## MoSi2 (C11b), (112)[1-10] symmetric tilt GB, Sn on Si site, one solute atom per 0.82 nm²
r2SCAN results
remark: not checked against measurements; the solute relaxes over 1 Å off that site
energy of the solute at its most stable segregation site minus that on a substitutional site in bulk MoSi2: -0.81 eV